First-principles data

Compound; Space group; Case; Theory; Remark; Energy of the lowest plasmon for the best-conducting or the mean polarisation [eV]
Hg₈PtSr; #123; -; r2SCAN, for the best-conducting or the mean polarisation; -; 8.10
BiSn2Te2; R3m; -; r2SCAN, for the best-conducting or the mean polarisation; -; 14.91
MgP; #225; -; r2SCAN, for the best-conducting or the mean polarisation; -; 2.88
CaCu5-type Cu₅Y; -; -; r2SCAN, for the best-conducting or the mean polarisation; above a zero of ε1 at 3.94 eV that is too damped to count; 12.47
PtLuB; #62; wavelength: 633, thickness: 10; PBE, for the best-conducting or the mean polarisation; -; 15.95
BaRuP; P4/nmm; -; r2SCAN, for the best-conducting or the mean polarisation; -; 10.34
Cd₃Pd; #139; -; r2SCAN, for the best-conducting or the mean polarisation; -; 8.34
ZrZnTe; #129; -; r2SCAN+rVV10, for the best-conducting or the mean polarisation; -; 16.99
Tl₂MgCa; #225; -; r2SCAN, for the best-conducting or the mean polarisation; above a zero of ε1 at 3.08 eV that is too damped to count; 10.98
SnPdMg; #216; wavelength: 633, thickness: 10; PBEsol, for the best-conducting or the mean polarisation; -; 2.52
Heusler InPd₂Mg; -; -; r2SCAN, for the best-conducting or the mean polarisation; -; 12.30
NaSnF; P4/mmm; -; r2SCAN+rVV10, for the best-conducting or the mean polarisation; -; 8.24